Compound, Symmetry, Method, Result
tetragonal ordered MgZr0.5Ti0.5O3, P4/mmm, DFT-PBE, theoretical density 3.748 g/cm3; mean distance to the closest neighbouring atom 2.120 Å; lattice constant a 5.603 Å; unit-cell edge length c 4.004 Å; mean distance between the magnesium site and the 12 closest atoms 2.812 Å
SrZrIn3Sn3, P4mm, DFT-PBE, theoretical density 6.959 g/cm3; mean distance to the closest neighbouring atom 3.228 Å; lattice constant a 4.699 Å; unit-cell edge length c 9.503 Å; mean distance between the strontium site and the 12 closest atoms 3.395 Å
trigonal mercury manganese telluride (HgMnTe2), P-3m1, DFT-PBEsol, theoretical density 8.257 g/cm3; mean distance to the closest neighbouring atom 2.866 Å
Ca2TiNbO6, P4/mmm, DFT-PBE, theoretical density 4.240 g/cm3; mean distance to the closest neighbouring atom 2.111 Å; lattice constant a 3.958 Å; unit-cell edge length c 7.924 Å; mean distance between the calcium site and the 12 closest atoms 2.804 Å
tetragonal lithium silver indium sulfide (LiAgIn2S4), I-4, DFT-PBEsol, theoretical density 4.242 g/cm3; mean distance to the closest neighbouring atom 2.445 Å; lattice constant a 5.745 Å; unit-cell edge length c 11.21 Å; mean distance between the sulfur site and the 4 closest atoms 2.468 Å
TiWCoAl, Pmmm, DFT-PBE, theoretical density 9.291 g/cm3; mean distance to the closest neighbouring atom 2.623 Å; lattice constant a 3.273 Å; b-axis length 4.100 Å; unit-cell edge length c 4.230 Å; mean distance between the tungsten site and the 14 closest atoms 2.823 Å
rhombohedral cadmium nickel telluride (CdNiTe2), R-3m, DFT-PBEsol, theoretical density 7.955 g/cm3; mean distance to the closest neighbouring atom 2.719 Å; lattice constant a 3.845 Å; unit-cell edge length c 20.85 Å; mean distance between the cadmium site and the 6 closest atoms 3.067 Å
YAlP2, P3m1, DFT-PBE, theoretical density 2.855 g/cm3; mean distance to the closest neighbouring atom 2.467 Å; lattice constant a 4.139 Å; unit-cell edge length c 6.972 Å; mean distance between the yttrium site and the 4 closest atoms 2.672 Å
Ba2ZrSnO6, P4/mmm, DFT-r2SCAN, theoretical density 6.649 g/cm3; mean distance to the closest neighbouring atom 2.250 Å; lattice constant a 5.884 Å; unit-cell edge length c 4.189 Å; mean distance between the zirconium site and the 6 closest atoms 2.094 Å
orthorhombic zirconium tantalum silicide (Zr3TaSi8), C222, DFT-r2SCAN, theoretical density 5.892 g/cm3; mean distance to the closest neighbouring atom 2.609 Å; lattice constant a 8.586 Å; b-axis length 8.856 Å; unit-cell edge length c 5.036 Å; mean distance between the zirconium site and the 10 closest atoms 2.811 Å
monoclinic ordered Ga0.5Al0.5Sb0.25P0.25As0.5, C2, DFT-r2SCAN, theoretical density 4.358 g/cm3; mean distance to the closest neighbouring atom 2.442 Å
orthorhombic Fe-Ni-Zn compound FeNi2Zn, Pmmm, DFT-PBE, theoretical density 8.410 g/cm3; mean distance to the closest neighbouring atom 2.517 Å; lattice constant a 2.591 Å; b-axis length 3.445 Å; unit-cell edge length c 5.278 Å; mean distance between the iron site and the 12 closest atoms 2.543 Å